Calculated properties

PET-MAD-S 1.6 (machine-learned potential) gives ordered CdSe₀.₅Te₀.₅ (P6̄m2, no. 187) (at 4.5 GPa) a mean atomic volume of 24.1 A^3/atom.